First-principles data

[RPBE] Cu₃Sn in Pmmn, D0ₐ-type (b < c < a), shear on the (010) plane in the [100] direction, all other stresses relaxed to zero: true shear stress (at 17.5% shear strain) = 4.43 GPa, true shear stress (at 19.2% shear strain) = 4.29 GPa, true shear stress (at 21% shear strain) = 3.98 GPa